{"formula": "amorphous oxide with a metal composition of In:Ga:Zn = 1:3:6", "case": "O atom (bonded to 2 Ga and 1 Zn; 2.89 Å from the defect) at interstitial H (charge +1; as a hydroxyl; nearest metals Ga at 2.4 Å, Zn at 2.6 Å, Zn at 2.7 Å, Zn at 2.8 Å and Ga at 3.2 Å)", "xc": "HSE06 on r2SCAN geometries", "remark": "such values missed their lab check; a learned potential made the glass", "quadrupole coupling C_Q of ¹⁷O [MHz]": 5.46}
{"formula": "β-Ga2O3", "sg": "No. 12", "case": "As_{O} defect, O site in a shell of 3 Ga, mean radius 1.91 Å, charge states +3 and +2 with net moments of 0 μB and 1 μB respectively, the +3 state being metastable", "xc": "HISS", "remark": "it has rearranged away from the named sites; one charge is never the lowest (negative U); the carrier changes its orbital on the way; such barriers missed their lab check, and real ones can be far lower", "Marcus capture barrier (electron capture at charge +3) [eV]": 0.00}